First-principles data

1. PdSnSe4 (space group C2/m), sheet, 2 layers: HSE06+D3 cleavage energy 0.32 J m-2
2. TaRh2Zn (space group I4/mmm): r2SCAN+SOC electronic density of states near the Fermi level (within about 0.2 eV) 0.299 states/eV per atom, mean Fermi velocity ⟨vF⟩ 6.499 10⁵ m/s
3. A15 Nb3Ge (space group Pm-3n), Sb substituting for Nb, 1 in 24: GGA-PBEsol electronic density of states near the Fermi level (within about 0.4 eV) 0.849 states/eV per atom
4. Ta8Pb (space group No. 139): SevenNet-0 (machine-learned potential) bulk elastic modulus 162 GPa